First-principles data

the gas-phase ion-pair formation e⁻ + AlCl(NMe3) → AlCl⁻ + NMe3⁺ + e⁻
functional: ωB97M-V//ωB97X-D3(BJ)
remark: not checked against measurements
thermochemical threshold energy at 0 K: 8.31 eV

gas-phase ion-pair formation e⁻ + AsHMe → AsMe⁺ + H⁻ + e⁻
functional: PBE0-D3(BJ)//ωB97X-D3(BJ)
remark: not checked against measurements
thermochemical threshold energy at 0 K: 10.85 eV

I-atom loss on electron ionization of gaseous InCl2I (products: InCl2⁺ + I + 2 e⁻)
functional: ωB97M-V//ωB97X-D3(BJ)
remark: not checked against measurements
thermochemical threshold energy at 0 K: 10.65 eV

gas-phase dissociative electron attachment e⁻ + TiCp(OMe)3 → TiCp(OMe)2⁻ + OCH3
functional: B2GP-PLYP-D3(BJ)//ωB97X-D3(BJ)
remark: not checked against measurements; a ground state's spin is unsure
thermochemical threshold energy at 0 K: 3.91 eV

F⁻ + BF(NH2)⁺ ion-pair channel of gas-phase BF2(NH2) under electron impact
functional: ωB97M-V//ωB97X-D3(BJ)
remark: not checked against measurements
thermochemical threshold energy at 0 K: 11.05 eV

H-atom loss on electron ionization of gaseous MgH2 (products: MgH⁺ + H + 2 e⁻)
functional: CCSD(T)//ωB97X-D3(BJ)
remark: not checked against measurements
thermochemical threshold energy at 0 K: 9.91 eV

F-atom loss on electron ionization of gaseous PH2F (products: PH2⁺ + F + 2 e⁻)
functional: B2GP-PLYP-D3(BJ)//ωB97X-D3(BJ)
remark: not checked against measurements
thermochemical threshold energy at 0 K: 14.46 eV

gas-phase dissociative electron attachment e⁻ + SiMe2(NMe2)2 → SiMe2(NMe2)⁻ + NMe2
functional: PBE0-D3(BJ)//ωB97X-D3(BJ)
remark: not checked against measurements
thermochemical threshold energy at 0 K: 3.18 eV

gas-phase dissociative electron attachment e⁻ + InMe2(OiPr) → InMe(OiPr)⁻ + CH3
functional: PBE0-D3(BJ)//ωB97X-D3(BJ)
remark: not checked against measurements
thermochemical threshold energy at 0 K: 0.85 eV

gas-phase dissociative electron attachment e⁻ + Ni(OMe)2 → Ni(OMe)⁻ + OCH3
functional: ωB97M-V//ωB97X-D3(BJ)
remark: not checked against measurements; a ground state's spin is unsure; an electronic state is unsure
thermochemical threshold energy at 0 K: 2.43 eV

Cl⁻ + ZrCl(NH2)2⁺ ion-pair channel of gas-phase ZrCl2(NH2)2 under electron impact
functional: ωB97M-V//ωB97X-D3(BJ)
remark: not checked against measurements
thermochemical threshold energy at 0 K: 7.93 eV

the gas-phase dissociative ionization e⁻ + NHEt → C2H5⁺ + NH + 2 e⁻, parent molecule: ethylaminyl radical
functional: B2GP-PLYP-D3(BJ)//ωB97X-D3(BJ)
remark: not checked against measurements
thermochemical threshold energy at 0 K: 11.34 eV

the gas-phase ion-pair formation e⁻ + NbO2Br → NbO2⁺ + Br⁻ + e⁻
functional: CCSD(T)//ωB97X-D3(BJ)
remark: not checked against measurements; some of this molecule's thresholds have a large triples correction
thermochemical threshold energy at 0 K: 8.57 eV

gas-phase dissociative ionization e⁻ + IrCp(NCMe) → IrCp + MeCN⁺ + 2 e⁻, NCMe: acetonitrile
functional: ωB97M-V//ωB97X-D3(BJ)
remark: not checked against measurements
thermochemical threshold energy at 0 K: 13.55 eV

the gas-phase dissociative ionization e⁻ + InCl2(NH2) → InCl2 + NH2⁺ + 2 e⁻
functional: CCSD(T)//ωB97X-D3(BJ)
remark: not checked against measurements
thermochemical threshold energy at 0 K: 14.10 eV

gas-phase dissociative electron attachment e⁻ + NHtBu → (CH3)2CNH + CH3⁻, parent molecule: tert-butylaminyl radical
functional: B2GP-PLYP-D3(BJ)//ωB97X-D3(BJ)
remark: not checked against measurements
thermochemical threshold energy at 0 K: 0.56 eV

the gas-phase dissociative electron attachment e⁻ + SiHClI2 → SiClI2 + H⁻
functional: PBE0-D3(BJ)//ωB97X-D3(BJ)
remark: not checked against measurements
thermochemical threshold energy at 0 K: 2.84 eV

gas-phase ion-pair formation e⁻ + LaH(vinyl)2 → La(vinyl)2⁺ + H⁻ + e⁻
functional: PBE0-D3(BJ)//ωB97X-D3(BJ)
remark: not checked against measurements
thermochemical threshold energy at 0 K: 7.06 eV

dissociative ionization of gaseous Y(SiH3)Cl2 to YCl2⁺ + SiH3 + 2e⁻ by electron impact
functional: B2GP-PLYP-D3(BJ)//ωB97X-D3(BJ)
remark: not checked against measurements
thermochemical threshold energy at 0 K: 9.01 eV

gas-phase dissociative electron attachment e⁻ + WCl5(OiPr) → WCl5 + OiPr⁻
functional: r²SCAN-D4//ωB97X-D3(BJ)
remark: not checked against measurements
thermochemical threshold energy at 0 K: 1.41 eV

the gas-phase dissociative ionization e⁻ + HfCl3(NMe2) → HfCl2(NMe2)⁺ + Cl + 2 e⁻
functional: B2GP-PLYP-D3(BJ)//ωB97X-D3(BJ)
remark: not checked against measurements
thermochemical threshold energy at 0 K: 12.09 eV

dissociative attachment process e + SbCl3(PH3) → Cl + SbCl2(PH3)⁻ in the gas phase
functional: B2GP-PLYP-D3(BJ)//ωB97X-D3(BJ)
remark: not checked against measurements
thermochemical threshold energy at 0 K: 1.43 eV

gas-phase dissociative ionization e⁻ + Co(CO)(NO)(CNMe) → Co(CO)(CNMe)⁺ + NO + 2 e⁻, CNMe: methyl isocyanide
functional: ωB97M-V//ωB97X-D3(BJ)
remark: not checked against measurements; spin-contaminated
thermochemical threshold energy at 0 K: 7.16 eV

gas-phase DEA reaction MoH2F + e⁻ → MoHF + H⁻
functional: CCSD(T)//ωB97X-D3(BJ)
remark: not checked against measurements
thermochemical threshold energy at 0 K: 1.84 eV